Task: estimate the transition-state theory on rev-vdW-DF2//r2SCAN+rVV10 result for the reaction InMe3 → InMe2* + Me* (InMe3 = trimethylindium) at a full inhibitor layer of aniline (bound by aniline → C6H6N* + ½ H2; 4.5 per nm²), less one molecule per cell, on TiN (100), bare (1.78 nm² cell, gas at 10 Pa) (remark: not checked against measurements; its electronic state is in doubt; the product can fall back, so it assumes a further step that takes 1 s; with estimated vibrations).
Answer: base-10 logarithm of the per-site net rate in s⁻¹ at 150 °C, assuming no competing reactions -15.0, base-10 logarithm of the per-site net rate in s⁻¹ at 250 °C, assuming no competing reactions -14.9 and base-10 logarithm of the per-site net rate in s⁻¹ at 350 °C, assuming no competing reactions -14.8

Task: estimate the transition-state theory on optB88-vdW//r2SCAN+rVV10 result for the reaction N-H* + MoO2Cl2 → N-MoO2Cl* + HCl on aminated monoclinic HfO2(001), with 3.8 bridging NH2 and 3.8 bridging OH per nm² (1.06 nm² cell, gas at 10 Pa) (remark: r2SCAN+rVV10 missed its lab check on sticking probabilities; a higher saddle may lie on the way; the slab has a lower form).
Answer: base-10 logarithm of the per-site net rate in s⁻¹ at 150 °C, assuming no competing reactions 0.8, base-10 logarithm of the per-site net rate in s⁻¹ at 250 °C, assuming no competing reactions 3.0, base-10 logarithm of the per-site net rate in s⁻¹ at 350 °C, assuming no competing reactions 3.4 and base-10 logarithm of the per-site net rate in s⁻¹ at 450 °C, assuming no competing reactions 2.8

Task: estimate the transition-state theory on optB88-vdW//r2SCAN+rVV10 result for the reaction HfI4 → HfI4* (between the inhibitors) at a full inhibitor layer of 3-hexyne (bound by hexyne → C6H9* + ½ H2; 3.2 per nm²), less one molecule per cell, on bare ruthenium(0001) (1.57 nm² cell, gas at 10 Pa) (remark: not checked against measurements; from a constrained structure, not a true saddle; the inhibitors move aside, over an unknown barrier; the top may be a constrained point on the way into the layer; with estimated vibrations).
Answer: base-10 logarithm of the per-site net rate in s⁻¹ at 150 °C, assuming no competing reactions 0.0, base-10 logarithm of the per-site net rate in s⁻¹ at 250 °C, assuming no competing reactions -0.3 and base-10 logarithm of the per-site net rate in s⁻¹ at 350 °C, assuming no competing reactions -0.4

Q: What does transition-state theory on optB88-vdW//r2SCAN+rVV10 give for the reaction Mo(C6H6)2 → C12H11Mo* + H* (by C-H scission) at a full inhibitor layer of aniline (bound by aniline → C6H6N* + ½ H2; 2.7 per nm²) on bare tungsten(110) (1.48 nm² cell, gas at 10 Pa) (remark: not checked against measurements; a structure isn't fully relaxed; assumes that the H is carried off; the inhibitors move aside, over an unknown barrier; with estimated vibrations)?
A: The base-10 logarithm of the per-site net rate in s⁻¹ at 150 °C, assuming no competing reactions is -4.7, the base-10 logarithm of the per-site net rate in s⁻¹ at 250 °C, assuming no competing reactions is -3.9 and the base-10 logarithm of the per-site net rate in s⁻¹ at 350 °C, assuming no competing reactions is -3.4.

Q: What does transition-state theory on rev-vdW-DF2//r2SCAN+rVV10 give for the reaction C4H9S* + H2 → BuSH + H* at a full inhibitor layer of butanethiol (bound by BuSH → C4H9S* + ½ H2; 5.9 per nm²) on bare molybdenum(110) (1.54 nm² cell, gas at 10 Pa) (remark: r2SCAN+rVV10 missed its lab check on layers' densities and losses; a higher saddle may lie on the way; an upper limit; the loss may only thin the layer)?
A: The base-10 logarithm of the per-site net rate in s⁻¹ at 150 °C, assuming no competing reactions is -12.5, the base-10 logarithm of the per-site net rate in s⁻¹ at 250 °C, assuming no competing reactions is -8.5, the base-10 logarithm of the per-site net rate in s⁻¹ at 350 °C, assuming no competing reactions is -5.8 and the base-10 logarithm of the per-site net rate in s⁻¹ at 450 °C, assuming no competing reactions is -3.9.

Task: estimate the transition-state theory on ωB97M-V//r2SCAN+rVV10 result for the reaction O-[C3H9Si]* + Cu(dmap)2 → O-Cu(dmap)* + [C3H9Si]dmap (Cu(dmap)2 = bis(1-dimethylamino-2-propoxo)copper) at a full inhibitor layer of (dimethylamino)trimethylsilane (bound by SiMe3(NMe2) + H* → SiC3H9* + C2H7N; 0.7 per nm²) on model SiOCH: methylated a-SiO2, 2.8 Si-CH3 nm⁻², 1.4 OH nm⁻² (1.45 nm² cell, gas at 10 Pa) (remark: not checked against measurements; one patch of a glass that a learned potential made; the slab may have a lower form; with estimated vibrations).
Answer: base-10 logarithm of the per-site net rate in s⁻¹ at 150 °C, assuming no competing reactions -8.5, base-10 logarithm of the per-site net rate in s⁻¹ at 250 °C, assuming no competing reactions -7.4 and base-10 logarithm of the per-site net rate in s⁻¹ at 350 °C, assuming no competing reactions -6.7

Task: estimate the transition-state theory on r2SCAN+rVV10 result for the reaction HfCp(NMe2)3 → C11H22HfN3* + H* (by C-H scission; HfCp(NMe2)3 = (cyclopentadienyl)tris(dimethylamido)hafnium) at a full inhibitor layer of butyltrihydroxysilane (bound by Si(nBu)(OH)3 → SiC4H11O3* + ½ H2; 5.4 per nm²), less one molecule per cell, on bare copper(111) (1.48 nm² cell, gas at 10 Pa) (remark: not checked against measurements; a surface atom is drawn up, over an unknown barrier; from a constrained structure, not a true saddle; the final products' energy is unknown; the inhibitors move aside, over an unknown barrier; the reference layer relaxed to a lower form; with estimated vibrations).
Answer: base-10 logarithm of the per-site net rate in s⁻¹ at 150 °C, assuming no competing reactions -41.9, base-10 logarithm of the per-site net rate in s⁻¹ at 250 °C, assuming no competing reactions -34.4 and base-10 logarithm of the per-site net rate in s⁻¹ at 350 °C, assuming no competing reactions -29.3

Task: estimate the transition-state theory on optB88-vdW//r2SCAN+rVV10 result for the reaction Mo(CO)6 → Mo(CO)5* + CO at a full inhibitor layer of octylphosphonic acid (bound by OctPO3H2 → OctPO3H2*; 4.5 per nm²), less one molecule per cell, on amorphous Al2O3 with 7.2 OH per nm² (1.11 nm² cell, gas at 10 Pa) (remark: not checked against measurements; a higher saddle may lie on the way; an unconfirmed saddle; one patch of a glass that a learned potential made; the reference layer relaxed to a lower form; the separated products may be too high; the slab has a lower form; with estimated vibrations).
Answer: base-10 logarithm of the per-site net rate in s⁻¹ at 150 °C, assuming no competing reactions -19.8, base-10 logarithm of the per-site net rate in s⁻¹ at 250 °C, assuming no competing reactions -16.1 and base-10 logarithm of the per-site net rate in s⁻¹ at 350 °C, assuming no competing reactions -13.5

Q: What does transition-state theory on optB88-vdW//r2SCAN+rVV10 give for the reaction N-H* + Ru(EtCp)(dmpd) → N-Ru(dmpd)* + EtCpH (Ru(EtCp)(dmpd) = (2,4-dimethylpentadienyl)(ethylcyclopentadienyl)ruthenium) at a full inhibitor layer of butanal (bound by butanal → C4H8O*; 0.9 per nm²) on a-Si3N4 with 4.3 NH2/nm² and 4.3 NH/nm² (1.16 nm² cell, gas at 10 Pa) (remark: not checked against measurements; crowded by its periodic images; its edge-sharing tetrahedra may be unusually reactive; one patch of a glass that a learned potential made; the slab has a lower form; with estimated vibrations)?
A: The base-10 logarithm of the per-site net rate in s⁻¹ at 150 °C, assuming no competing reactions is -14.9, the base-10 logarithm of the per-site net rate in s⁻¹ at 250 °C, assuming no competing reactions is -11.3 and the base-10 logarithm of the per-site net rate in s⁻¹ at 350 °C, assuming no competing reactions is -9.0.